When an ultrathin sheet of ScTeCl is calculated with DFT-PBE (remark: without LO-TO splitting), the highest Γ-point phonon frequency is 288 cm-1.
When an ultrathin sheet of TiTe2 is calculated with r²SCAN+D3(BJ) (remark: without LO-TO splitting), the highest Γ-point phonon frequency is 275 cm-1.